Calculated properties

Vacancy-mediated Zr diffusion on the Sc sublattice in bixbyite Sc2O3 (path: the lowest for long-range travel, charge -2) was studied in r2SCAN (remark: a rival form or path lies close; not checked against measurements), where its lowest principal value of the migration dipole tensor, P_saddle − ⟨P_ground⟩ with the ground state averaged over its orientations (positive when it dilates the lattice) equals -18.1 eV, its middle eigenvalue of ΔP = P_saddle − ⟨P_ground state⟩, with ⟨ ⟩ the average over orientations (positive for lattice expansion) equals -1.3 eV and its largest eigenvalue of ΔPij = Pij(saddle) − ⟨Pij(ground state)⟩ averaged over orientations (positive for lattice expansion) equals 4.2 eV.